First-principles data

formula, theory, remark, enthalpy of reaction at 298 K [kJ mol⁻¹]
the gas-phase reaction Al(CH3CH(CH2)CH3)2Br → AlH(CH3CH(CH2)CH3)Br + CH3C(CH2)CH3, RPBE//PBE0-D3(BJ), the same calculation in ωB97M-V missed its lab check, 71.5